Computed values

| crystal | symmetry | system | experimental value | theory | remark | calculated smallest direct gap [eV] |
|---|---|---|---|---|---|---|
| LaLuO₂S | P3m1 | - | - | PBE | - | 2.770 |
| AgInMo₂O₈ | I-4 | at 5 GPa | - | HSE06@PBE | - | 2.505 |
| GaIn₂Se₃ | - | sheet, +1% uniaxial strain along a shortest lattice vector, other dimensions held | - | WC | - | 1.663 |
| ordered Si₀.₅Ge₀.₅ | Imm2 | -0.75% biaxial strain in the (100) plane | - | GFN1-xTB (tight binding) | - | 0.746 |
| GeN₄Si₂ | Pm | +2.4% biaxial strain in the (001) plane | - | HSE06@PBE | - | 5.102 |
| Cd₄SSeTe₂ | Pm | at 1 GPa | - | optB86b-vdW | doubtful: the gap is so narrow that the bands may be crossed or inverted | 0.107 |
| Ge₂Si | Pm | - | - | GFN1-xTB (tight binding) | - | 0.243 |
| ordered GaP₀.₅As₀.₅ | Cm | - | GaP0.5As0.5 (alloy, F-43m): smallest direct gap = 2.04 eV (polycrystal, 1e+17 carriers per cm³, 300 K, electroreflectance) | PBEsol+D3 | - | 0.943 |